With HSE06-D3(BJ)//r2SCAN+rVV10, we obtain for Mo(CO)6 adsorbed on amorphous SiO$_2$ with 4.1 × 10¹⁴ F atoms/cm² (supercell area of 1.45 nm²) (remark: not checked against measurements; one patch of a glass that a learned potential made; the slab has a lower form) a molecular adsorption energy (negative if bound) of -0.74 eV.

Calculations on SiH$_3$Br(a) → SiH$_3$(a) + Br(a) on the Si-terminated (112) face of the tetragonal polymorph of MoSi$_2$ with harmonic transition-state theory on r2SCAN+rVV10//rev-vdW-DF2 (remark: the same calculation in rev-vdW-DF2 missed its lab check on barriers) yield a log10 of the forward rate constant in s⁻¹ (200 °C) of 8.7, a log10 of the forward rate constant in s⁻¹ (300 °C) of 9.2, a log10 of the forward rate constant in s⁻¹ (400 °C) of 9.6, a log10 of the backward rate constant in s⁻¹ (300 °C, per site at unit coverages) of -2.7 and a log10 of the reaction probability per collision from the gas (300 °C) of -2.9.

Calculations on a polar orthorhombic Hf$_{0.5}$Zr$_{0.5}$O$_2$(001) thin film (space group Pca2_1) with cobalt-terminated CoSi$_2$(001) top and bottom electrodes shorted together (8 cation planes thick, ordered alloy, fluorite-type CoSi2 strained to fit the film, abrupt single-domain model, polarization counted from cubic fluorite, polarized from bottom to top, with one O moved from the film's outermost layer into the electrode at the bottom interface, one per 53 Å², neutral cell, planes counted from the interface that the polarization points away from) with r2SCAN+rVV10 (remark: not checked against measurements; the electrode is strained by up to 5.1%) yield a defect-induced band shift relative to the Fermi level in cation plane 7 of -0.04 eV and a defect-induced band shift relative to the Fermi level in cation plane 8 of -0.01 eV.

Calculations on an interstitial P atom (P$_{i}$) in cubic BAs (charge state -1, free-carrier scattering neglected, defect concentration 1 × 10²⁰ cm⁻³) with HSE06 (partly with r2SCAN force constants) + T-matrix and Boltzmann transport (remark: the same calculation in r2SCAN missed its lab check on dopants that give free carriers; from a small supercell, whose images affect the defect strongly) yield a mean phonon-defect scattering rate (1.5 THz) of 0.36 ns⁻¹, a mean phonon-defect scattering rate (2 THz) of 1.4 ns⁻¹, a mean phonon-defect scattering rate (3 THz) of 15 ns⁻¹, a mean phonon-defect scattering rate (4 THz) of 110 ns⁻¹, a mean phonon-defect scattering rate (6 THz) of 80 ns⁻¹ and a mean phonon-defect scattering rate (8 THz) of 78 ns⁻¹.